First-principles data

Calculations on the Sr + Pt system (two neutral atoms in free space) (lowest electronic state found, head-on collision, by centre-of-mass energy) with scalar-relativistic Hartree-Fock (remark: not checked against measurements; lacks spin-orbit coupling, which matters here) yield a closest-approach distance at 1 eV of 2.080 Å, a closest-approach distance at 3 eV of 1.924 Å, a closest-approach distance at 10 eV of 1.687 Å, a closest-approach distance at 30 eV of 1.455 Å and a closest-approach distance at 100 eV of 1.190 Å.